NaLiH6Si4O12 (Cc) / r2SCAN+D3(BJ) (remark: doubtful: it includes the strain energy of another functional's geometry) / formation energy referenced to the Fdd2 phases of NaH3Si2O6 and LiH3Si2O6 0.384 meV/atom